{"formula": "Si(100)-(2×1), with one Cl on each dimer atom", "case": "etch step (*Ge)SiCl3 + Cl(g) → *Ge• + SiCl4(g) (Cl• breaking the last Si-Ge back bond, from the Si side; once the site has reacted with 2 Cl2; Ge in place of three of the site's Si neighbours), 1.18 nm² cell", "xc": "HSE06-D3(BJ)//r2SCAN+rVV10", "remark": "not checked against measurements; includes the strain of a crowded layer; other bonds change too", "desorption energy of the gaseous reaction product [eV]": 0.40}
{"formula": "hydroxylated (101) face of α-cristobalite (SiO₂) bearing 4.9 Q³ silanols per nm²", "case": "etch step (*O)GeF3 + HCl(g) → *OH + GeClF3(g) (HCl breaking the last Ge-O back bond; once the site has reacted with 2 HF; Ge in place of the reacting Si atom; the site also has a dative bond to *OH), in-plane cell area of 1.63 nm²", "xc": "HSE06-D3(BJ)//r2SCAN+rVV10", "remark": "not checked against measurements; a better way to the gas may need less", "energy required to desorb the volatile reaction product [eV]": 0.52}